DFT results

Calculations on the band of the Si-O stretch of OH bonded to Hf and Si (one mode per cell) at the reacting site before the step O-HfCl3* + tBuOH → O-HfCl2(OtBu)* + HCl (earlier: HfCl4 binds at O-H and loses Cl as HCl) on hydroxylated (101) face of α-cristobalite SiO$_{2}$ with 4.9 OH nm⁻² present as single silanols (computational cell 1.6 nm² in area) with r²SCAN+rVV10 (remark: such values missed their lab check in r2SCAN+rVV10; less sure, as it couples to atoms that were held) yield a vibrational frequency in the harmonic approximation of 830 1/cm and a ν̃_harm with H replaced by ²H of 808 1/cm. Calculations on the band of the Al-O stretch of OH bonded to Al (one mode per cell) at the reacting site after the step O-H* + HfCl4 → O-HfCl3* + HCl on a-Al$_{2}$O$_{3}$ with 7.2 surface OH sites per nm² (computational cell 1.1 nm² in area) with r²SCAN+rVV10 (remark: such values missed their lab check in r2SCAN+rVV10; one small patch, and a learned potential made the glass; other bonds also changed, which the equation doesn't show; the product may have lower forms) yield a vibrational frequency in the harmonic approximation of 886 1/cm and a ν̃_harm with H replaced by ²H of 862 1/cm. Calculations on the band of the antisymmetric C-H stretch of CH3 bonded to C (2 modes per cell) at the reacting site before the step Et* → CH2=CH2* + H* (earlier: Et is adsorbed alone) on bare Ru(0001) (1.0 nm² cell) with DFT-PBEsol (remark: such values missed their lab check in r2SCAN+rVV10) yield an ω$_{harm}$ (intensity-weighted mean) of 3012 1/cm. With DFT-PBEsol, we obtain for the band of the Si-Cl stretch of Cl bonded to Si (one mode per cell) at the reacting site before the step Cl* + H* → HCl(g) (at neighbouring atoms of two dimers in one row (Si-Cl and Si-H)) on otherwise clean Si0.25Ge0.75(001)-2×1 (computational cell 2.5 nm² in area) a vibrational frequency in the harmonic approximation of 490 1/cm. With r²SCAN+rVV10, we obtain for the band of the antisymmetric N-C stretch of CH3 bonded to N (2 modes per cell) at the reacting site after the step N-H* + Hf(NMe2)4 → N-Hf(NMe2)3* + HNMe2 on β-Si3N4(0001) with 6.0 NH2 and 6.0 NH per nm² (1.5 nm² cell) (remark: such values missed their lab check in r2SCAN+rVV10; the product may have lower forms) an ω$_{harm}$ (intensity-weighted mean) of 1169 1/cm. With DFT-r2SCAN, we obtain for Na on the Ga site in wurtzite GaN (P6$_{3}$mc, #186) (charge 0, Cs but nearly C3v symmetry, local vibrational mode: the 3rd highest of 4, in a phonon gap) (remark: its lab check passed, but had no case like this; a nearby empty level may soften the modes too much) a vibrational frequency in the harmonic approximation of 475 1/cm. Calculations on a vacancy of N next to interstitial H in wurtzite AlN (P63mc) (charge -2, Cs symmetry, local vibrational mode: the 2nd highest of 3) with HSE06 at r²SCAN's lattice yield a vibrational frequency in the harmonic approximation of 1440 1/cm. Calculations on the band of the bend of OH bonded to two Zn (the lower in wavenumber of 2 such; one mode per cell) at the reacting site after the step O-H* + SiH3(NiPr2) → O-SiH3* + HNiPr2 on amorphous InGaZnO4 with 6.9 OH per nm² (1.2 nm² cell) with DFT-PBEsol (remark: such values missed their lab check in r2SCAN+rVV10; one small patch, and a learned potential made the glass; the product may have lower forms; less sure, as it couples to atoms that were held) yield a vibrational frequency in the harmonic approximation of 725 1/cm. With rev-vdW-DF2, we obtain for the band of the antisymmetric deformation of CH3 bonded to Si (6 modes per cell) at the reacting site after the step SiMe3(NMe2) → SiMe3* + NMe2* on bare (0001) surface of hexagonal La$_{2}$O$_{3}$ (computational cell 1.2 nm² in area) (remark: such values missed their lab check in r2SCAN+rVV10; the product may have lower forms) an ω$_{harm}$ (intensity-weighted mean) of 1410 1/cm. Calculations on the band of the bend of CH bonded to two C and Si (mixed with the C-C stretch of CH bonded to two C; the 2nd highest in wavenumber of 3 such; one mode per cell) at the reacting site after the step Si-H* + CoCp2 → Si-C5H5* + CoH(C5H5) on Si(100)-(2×1), with one H on each dimer atom (1.2 nm² cell) with DFT-PBEsol (remark: the product may have lower forms) yield a vibrational frequency in the harmonic approximation of 975 1/cm. With HSE06 at r²SCAN's lattice, we obtain for the F-C pair (F$_\text{O}$–C$_\text{O}$) in c-In$_{2}$O$_{3}$ (charge -1, C1 symmetry, local vibrational mode: the highest of 3) (remark: its lab check passed, but had no case like this) a vibrational frequency in the harmonic approximation of 753 1/cm. Calculations on Si on the Ga site in CuAu-I ordered In$_{0.5}$Ga$_{0.5}$As (In and Ga in alternate (001) planes (the real alloy is mostly random), charge +1, D2d symmetry, local vibrational mode: the highest of 2, 2-fold degenerate) with PBEsol at r²SCAN's lattice yield a vibrational wavenumber in the harmonic approximation using a cell with 64 sites and a single k point of 342 1/cm.